Ta2CrIr in P4/mmm, P = 8 GPa by PBEsol → mean atomic volume 14.7 Å³/atom
PbGe2Si2 in R3m, on the lattice of SnGe2Si2 by SevenNet-l3i5 (machine-learned potential) → minimum optical phonon frequency ω_min at the Γ point (imaginary modes negative) 25.87 cm^-1
ZrRu2Ge in Fm-3m, cell parameters taken from TiRu2Ge by HSE06 → theoretical minimum direct band gap 0.831 eV
GaAl3Sb3As in Pmm2, +1.5% biaxial strain parallel to (100), zero out-of-plane strain by HSE06 → minimum optical phonon frequency ω_min at the Γ point (imaginary modes negative) 66.80 cm^-1
In2Ga2STe3 in P3m1, +3% biaxial strain parallel to (0001), zero out-of-plane strain by r2SCAN+D4 → theoretical minimum direct band gap 0.429 eV
Cu2CdGeTeSSe2 in Cm by rev-vdW-DF2 → formation energy referenced to the Fmm2 phases of Cu2CdGeS2Se2 and Cu2CdGeTe2Se2 -0.882 meV/atom
spinel ZnGa2O4 in Fd-3m by revPBE0 → theoretical minimum direct band gap 5.313 eV
nickel gallate in P-3m1 by r2SCAN+rVV10 → ΔHf -1.78 eV per atom
B3P2Bi in P3m1 by HSE06 → ΔHf 0.17 eV per atom
potassium cyanamide in C2/m by r2SCAN → ΔHf -0.65 eV per atom
KAg3ZrSe4 in P-43m, under uniaxial strain of +1.6% in the [110] direction, other dimensions fixed by LDA → E(ε) − E(0) 1.007 meV/atom, tension-positive uniaxial stress 0.722 GPa
arsenic trioxide in Fdd2 by HSE06 → theoretical minimum direct band gap 5.129 eV [measured: As2O3 (monoclinic, P21/c): band gap 4.0 eV]